DFT results

[PBEsol on HSE06 geometries] m-ZrO₂, C substituting for O (C_O), charge +2, spin 1, on the O site with 3 Zr at a mean 2.09 Å, about C1 symmetry, nucleus: Zr with 6 O at 2.03 to 2.32 Å and 1 C at 2.44 Å, 2.44 Å from the atom with the most spin (remark: this charge is never the stable one; the ground state is unsure; the isotropic part lacks core polarization): b(⁹¹Zr) (axial hf coupling, A∥ = a + 2b) = -5.43 MHz
[r2SCAN on HSE06 geometries] monoclinic ZrHfO₄ (Pc), Al substituting for Zr (Al_Zr), polar orthorhombic phase, Hf and Zr in alternate (001) planes, charge +1, spin 1, about C1 symmetry, nucleus: Zr with 7 O at 2.00 to 2.51 Å, 2.51 Å from the atom with the most spin (remark: a lower, rearranged state exists; the isotropic part lacks core polarization; in a test radical the isotropic part was over 25% off the all-electron value): b(⁹¹Zr) (axial hf coupling, A∥ = a + 2b) = -0.17 MHz
[PBEsol on HSE06 geometries] ZrSiO4 (I41/amd), vacancy of Zr, charge -3, spin 1/2, about Cs symmetry, nucleus: Zr with 8 O at 1.97 to 2.38 Å, 2.37 Å from the atom with the most spin (remark: this charge is never the stable one; the state is in doubt; the isotropic part lacks core polarization): b(⁹¹Zr) (axial hf coupling, A∥ = a + 2b) = 0.33 MHz